Computed values

Formula; Symmetry; System; Functional; Remark; Result
4H-carborundum; #186; interstitial Pt (Ptᵢ), spin state with total moment 1 μB for defect charge +1 and 0 μB for defect charge 0; hybrid DFT (HSE06); such energies were too low in their lab check; "vertical optical emission energy, conduction band to defect, charge +1 before capture 1.43 eV; E_abs for electron photoemission to the conduction band from q = 0 (vertical) 2.52 eV; vertical emission energy for radiative hole capture at charge state 0 0.62 eV; vertical valence-band-to-defect transition energy, initial charge +1 1.71 eV"
fully strained (unrelaxed in-plane) epitaxial Pd layer on Rh(111); -; -; r2SCAN+rVV10; "this method missed its lab check on wetting; the slab's magnetism may be an artefact"; "Eb per atom at 1 ML vs. free atoms (positive = bound) 4.68 eV; energy change per atom on swapping the first monolayer with the substrate's outermost layer 0.43 eV"
a-InGaZnO (In:Ga:Zn = 1:1:4); -; "O atom (bonded to 4 Zn; 3.21 Å from the defect) at an O vacancy holding two H (charge 0; as two H on metals; the missing O was bonded to 1 Ga and 2 Zn; nearest metals Zn at 1.8 Å, Zn at 1.9 Å, Ga at 2.4 Å, Zn at 3.3 Å and Ga at 3.3 Å)"; DFT (r2SCAN); "such values missed their lab check; a learned potential made the glass"; "oxygen-17 quadrupolar coupling C_Q 3.80 MHz; asymmetry parameter of the nuclear quadrupole interaction 0.52"
aluminium nitride; #186; ordered B-for-Al substitution (1 per 4 Al sites), wurtzite phase, neutral Al₃BN₄ cell with P3m1 symmetry, B ordered in complete (0001) layers, under uniaxial tensile stress along [0001]; DFT (r2SCAN); -; "dilatation at 15% applied strain in tension 11.9 %; dilatation at 17.5% applied strain in tension 14.4 %; dilatation at 20% applied strain in tension 17.1 %"
bare Mo(110); -; O atom (bonded to C and Si, and to Mo of the surface) of intact adsorbed SiMe3(OEt), coverage 0.89 per nm²; RPBE ΔSCF on r2SCAN+rVV10 geometries; not checked against measurements; core-level O 1s binding-energy shift (relative to O bonded to C and Si in gaseous SiMe3(OEt), after adding the adsorbate-free surface's work function) -0.01 eV
amorphous SiO₂ surface with an OH density of 4.1 nm⁻²; -; "etch step (*O)SiF3 + H2O(g) → *OH + SiF3(OH)(g) (H2O breaking the last Si-O back bond; once the site has reacted with 2 HF), bonded neighbors of one Si in the initial state: F (1.56 Å), F (1.57 Å), F (1.57 Å), O (1.60 Å), lateral cell area 1.45 nm²"; r2SCAN+rVV10; "this method missed its lab check on barriers; one patch of a glass that a learned potential made; one site of one small amorphous model; the surface is metastable, as it has a lower form"; "activation energy Ea, referenced to the adsorbed state 1.14 eV; transition-state energy vs. reactants at infinite separation 0.56 eV; reverse activation barrier relative to the adsorbed products 0.97 eV"
zinc adatom on the (111) surface of rhodium; -; -; rev-vdW-DF2; this method missed its lab check on binding energies; "ΔG_ads (harmonic approximation, 200 °C, 10 Pa) -0.72 eV; ΔG_ads (harmonic approximation, 300 °C, 10 Pa) -0.52 eV; ΔG_ads (harmonic approximation, 400 °C, 10 Pa) -0.32 eV"
one Cu atom on free-standing graphene with a four-atom hole (one C and its three neighbours) whose 6 rim atoms each carry one H; -; -; RPBE on r2SCAN+rVV10 geometries; the same calculation in r2SCAN+rVV10 missed its lab check; "binding energy at the most stable site, relative to the free atom (positive = bound) 0.89 eV; energy at the penetration transition state, referenced to the free atom 0.08 eV; most favorable site energy, adatom on the perfect sheet as reference -0.99 eV; energy relative to an adatom on the pristine sheet at the transition state for passing through -0.02 eV"
LaCl₃ bulk; P63/m; etch reaction LaCl3(s) + THF(g) → LaCl3(THF)(g); ωB97M-V//r2SCAN+rVV10; only r2SCAN+rVV10 has a lab check's verdict; overall reaction energy, normalised to the number of atoms removed 2.40 eV
a-InGaZnO (In:Ga:Zn = 1:3:2); -; "Ga atom (neighbours O at 1.81, 1.83, 1.88 and 1.91 Å; nearest metal Zn at 2.85 Å; 4.44 Å from the defect) at an O vacancy (charge +1; the missing O was bonded to 1 Ga and 3 Zn; nearest metals Zn at 1.4 Å, Ga at 1.6 Å, Ga at 3.2 Å, Zn at 3.2 Å and Ga at 3.6 Å)"; DFT (r2SCAN); "not checked against measurements; a learned potential made the glass; this method's Ga and In couplings were 30 to 70% too small in two measured radicals; the isotropic part lacks core polarization; this form is never the stable one in HSE06"; "⁶⁹Ga Fermi-contact hyperfine constant 26.6 MHz; ⁶⁹Ga principal hyperfine coupling (smallest in magnitude) 24.8 MHz; ⁶⁹Ga hyperfine coupling Ayy (intermediate-magnitude principal value) 25.4 MHz; largest-magnitude principal value of the ⁶⁹Ga hyperfine tensor 29.4 MHz"
native oxide of molybdenum, modeled as amorphous MoO₃ with 4.1 OH per nm²; -; trimethoxy(propyl)silane adsorbed, surface cell area 1.46 nm²; optB88-vdW//r2SCAN+rVV10; "not checked against measurements; one patch of a glass that a learned potential made"; molecular adsorption energy (negative if bound) -1.21 eV
adjacent top–bottom Se vacancy pair in free-standing monolayer 1T-HfSe₂; -; -; rev-vdW-DF2; "depends on the cell's size; not checked against measurements"; complex binding energy (neutral pair from neutral constituents, > 0 is attractive) -0.68 eV
ruthenium monoaluminide; #221; one C atom captured by the Ru monovacancy, C coordinated by 2 Al and 3 Ru; DFT (r2SCAN); rough, from a coarse k-mesh; relaxation volume ΔV_rel 7.5 Å^3
SiClF_ads → SiCl_ads + F_ads on silicon-terminated Mo₃Si(110); -; -; rev-vdW-DF2; -; "fluorine-silicon distance in the activated complex (bond being broken) 1.84 angstrom; magnitude of the imaginary vibrational wavenumber at the saddle point, slab kept rigid 90 cm-1; q_ads(TS), net Bader charge -0.58 e; ΔZPE‡ (forward) -0.02 eV"
diamond cubic Si; Fd-3m; B on Si's site next to Zn on Si's site, charge 0, spin 1/2, about Cs symmetry, nucleus: Si with 4 Si at 2.35 to 2.36 Å, 3.79 Å from the atom with the most spin, mean of 2 alike; DD-PBE0 on HSE06 geometries; "the ground state is unsure; probably depends on the cell's size; the isotropic part lacks core polarization"; "isotropic hyperfine interaction with the ²⁹Si nucleus -4.41 MHz; axial component b of the ²⁹Si hyperfine tensor (A∥ = a + 2b) -2.50 MHz"
the gas-phase dissociation In(MeCp)Me2 → In(MeCp)Me + CH3; -; -; B2GP-PLYP-D3(BJ)//ωB97X-D3(BJ); not checked against measurements; dissociation energy at 0 K 2.43 eV
tantalum monocarbide; #225; vacancy-mediated Ta self-diffusion, matrix self-diffusion; DFT (r2SCAN); "not checked against measurements; activation energies built on it missed their lab check"; Em (3D) 5.42 eV
a-InGaZnO (In:Ga:Zn = 1:1:2); -; "Ga atom (bonded to 4 O; 2.46 Å from the defect) at an O vacancy holding two H (charge +2; as one H on metal and a hydroxyl; the missing O was bonded to 3 In and 1 Zn; nearest metals Zn at 1.9 Å, In at 2.0 Å, In at 2.3 Å, In at 2.9 Å and Zn at 3.7 Å)"; LAK on r2SCAN geometries; "such values missed their lab check; a learned potential made the glass; the sign means little, as η is near 1"; nuclear quadrupole coupling constant C_Q of ⁷¹Ga -15.1 MHz
Al(EtCp)I2 adsorbed on Al/Co-terminated CoAl(110); -; -; r2SCAN+rVV10//rev-vdW-DF2; "the same calculation in rev-vdW-DF2 missed its lab check on binding energies; a bond is so stretched that an adsorbate may be little more than its pieces; some starts fell apart, so it may be short-lived; the slab's lower magnetic state isn't used"; "ΔG_ads (harmonic approximation, 200 °C, 10 Pa) -3.11 eV; ΔG_ads (harmonic approximation, 300 °C, 10 Pa) -2.79 eV; ΔG_ads (harmonic approximation, 400 °C, 10 Pa) -2.47 eV"
wurtzite GaN containing 8.33 at.% lutetium relative to total cations; -; zero external stress, single Ga₄₄Lu₄N₄₈ SQS cell, lowest-lying free (unconstrained) switching path found, 48-f.u. cell; DFT-PBEsol; not checked against measurements; activation barrier for ferroelectric switching 98.5 meV per formula unit
a-InGaZnO (In:Ga:Zn = 4:2:3); -; "Zn atom (bonded to 4 O; 2.54 Å from the defect) at an O vacancy holding two H (charge +2; as one H on metal and a hydroxyl; the missing O was bonded to 2 In and 2 Ga; nearest metals Ga at 1.8 Å, Ga at 2.2 Å, In at 2.4 Å, In at 2.5 Å and Zn at 3.5 Å)"; HSE06 on r2SCAN geometries; "such values missed their lab check; a learned potential made the glass"; ⁶⁷Zn quadrupolar coupling constant C_Q -20.2 MHz
zirconium trialuminide; #139; randomly located oxygen interstitial defects (O_i), D0₂₃-type, 12.0 for every 100 host lattice sites; DFT-PBEsol; -; "atomic RMSD from ideal lattice sites 0.13 angstrom; largest principal strain against the perfect crystal at equal volume (in any cell, uncertain by up to 2 points) 2.4 %; average number of aluminum atoms coordinating an interstitial 3; average number of zirconium atoms coordinating an interstitial 0.9"
amorphous Al2O3 with 7.2 OH per nm²; -; "F atom (bonded to W; one of 6 alike) of intact adsorbed WF6, coverage 0.90 per nm²"; r2SCAN ΔSCF on r2SCAN+rVV10 geometries; "its lab check passed, but had no case like this; one small patch, and a learned potential made the glass; the surface is metastable, as it has a lower form; a bond of the surface opens; less sure, as electrons probably drifted into a level that the hole pulls down"; F 1s binding energy (referenced to the vacuum level of the adsorbate-free surface, calibrated to one measured line) 690.94 eV
the gas-phase dissociation GaCl3(thf)⁺ → GaCl2(thf) + Cl⁺; -; thf: tetrahydrofuran; ωB97M-V//ωB97X-D3(BJ); not checked against measurements; fragmentation energy at 0 K 7.47 eV
alpha-quartz GeO2; P3121; N on O's site, charge 0, spin 1/2, about C1 symmetry, nucleus: N with 2 Ge at 1.82 to 1.83 Å, part of the defect and with the most spin; DD-PBE0 on HSE06 geometries; -; "isotropic hyperfine parameter A_iso of ¹⁴N 28.4 MHz; ¹⁴N dipolar HFCC A_dip (A∥ = A_iso + 2A_dip) 41.8 MHz; local spin population from Voronoi analysis 0.934 electrons"
reduced-density amorphous InGaZnO₄ (ρ = 5.53 g cm⁻³); -; "O atom (bonded to 1 In, 1 Ga and 1 Zn; 3.50 Å from the defect) at an O vacancy holding two H (charge 0; as two H on metals; the missing O was bonded to 4 In; nearest metals In at 2.1 Å, In at 2.3 Å, In at 2.3 Å, In at 2.5 Å and Zn at 3.5 Å)"; HSE06 on r2SCAN geometries; "such values missed their lab check; a learned potential made the glass; the structure isn't a minimum in HSE06"; oxygen-17 quadrupolar coupling C_Q 5.95 MHz
As1 Ge1 Se1; #52; substitutional O on the Se site (OSe); DD-RSH-CAM; this charge state isn't settled; "minimum O–Ge interatomic distance in charge state 0 1.78 angstrom; displacement of O from the lattice site in charge state 0 0.75 angstrom; minimum O–Ge interatomic distance in charge state -2 1.78 angstrom; displacement of O from the lattice site in charge state -2 0.85 angstrom"
amorphous oxide of In and Zn in the atomic ratio 1:3; -; "Zn atom (bonded to 3 O and 1 H; to 4 O without the defect; 1.73 Å from the defect) at an O vacancy holding one H (charge -1; as H on metal; the missing O was bonded to 3 In and 1 Zn; nearest metals In at 1.7 Å, Zn at 2.0 Å, Zn at 2.2 Å, Zn at 2.7 Å and Zn at 3.0 Å)"; LAK on r2SCAN geometries; "such values missed their lab check; a learned potential made the glass; it may ionize in a larger cell; metals trap two of the electrons, and in HSE06 such forms are almost never as stable as charge +1"; ⁶⁷Zn quadrupolar coupling constant C_Q 15.2 MHz
the reaction Al(CH3CH(CH2)CH3)Br* → AlBr* + CH3CH(CH2)CH3* on Al-terminated Al3Ta(110); -; -; rev-vdW-DF2; this method missed its lab check; activation energy from the adsorbed reactant 1.11 eV
Si₀.₅Ge₀.₅(100) 2×1 with a single H bonded to each dimer atom; -; etch step (*Si)2(*SiH)GeH + H(g) → (*Si)2GeH2 + *SiH• (H• breaking the Ge-Si dimer bond, from the Ge side), site with one Ge atom initially bonded to one H (1.54 Å) and three Si (2.40, 2.41, 2.44 Å), 1.22 nm² surface cell; r2SCAN+rVV10; "this method missed its lab check on barriers; no saddle was found; one random arrangement of the alloy; semilocal DFT tends to lower or remove radicals' barriers"; forward activation energy, relative to the initial state (IS) 0.00 eV
F-43m SiGe containing 2.2×10²⁰ cm⁻³ of Bi_Si defects (0.926% of Si sites); -; neutral dopants arranged periodically in an ordered alloy, fixed undoped r2SCAN cell, without spin-orbit interaction; LAK on r2SCAN geometries; "not checked against measurements; the Fermi level is uncertain"; Fermi energy EF above the conduction-band minimum (CBM) 0.125 eV
S segregated at the Σ7 (321)[1̄11] symmetric tilt grain boundary in fcc Ir; -; A = 0.83 nm² per solute; RPBE; the same calculation in r2SCAN missed its lab check; ΔE_seg for the most stable segregation site, bulk Ir substitutional reference (negative = attractive) -1.82 eV